Computed values

crystal	symmetry	system	method	remark	result
rock-salt CNb	-	with the lattice vectors of NbN	r²SCAN	-	mean density of states in a window of roughly ±0.2 eV centred on E$_F$ 0.333 states/eV per atom; average v$_F$ 8.790 10⁵ m/s
Sc2In2BN5	R3m	-	GGA-PBEsol	-	average volume per atom 11 Å3/atom
NaLiTa$_2$O$_6$ (sodium lithium tantalum oxide)	R32	-	GGA-PBE	doubtful	conduction-band effective mass 0.59 m_0
CuSbS2	Pnma	+3.6% shear strain between [100] and [001]	GGA-PBEsol	-	strain energy 2.233 meV/atom; τ$_{shear}$ 0.990 GPa